Computed values

1. Ba₄Sr₂Mg₂MnHfMo₂O₁₈ in Immm: r2SCAN+U cell volume per atom 13.0 A^3/atom
2. SrCdS₂ in R3̄m: r2SCAN+rVV10 cell volume per atom 23.3 A^3/atom
3. Na₄Cr₅O₁₀ in C2/m: r2SCAN+U cell volume per atom 10.6 A^3/atom
4. Ca₅Pd₂ in C2/c: r2SCAN meta-GGA cell volume per atom 30.1 A^3/atom